{"compound": "Y2Sc2Zr3Ta4C8", "space_group": "C2/m, No. 12", "method": "r²SCAN", "cell volume per atom [Å³ per atom]": 15}
{"compound": "garnet-type Na3Fe3Te2O12", "method": "r2SCAN+U", "cell volume per atom [Å³ per atom]": 12}
{"compound": "ScIr5As", "space_group": "P4/mmm", "method": "r²SCAN", "cell volume per atom [Å³ per atom]": 15}
{"compound": "MgCd2BeS4", "space_group": "Pc, No. 7", "method": "r2SCAN+rVV10", "cell volume per atom [Å³ per atom]": 21}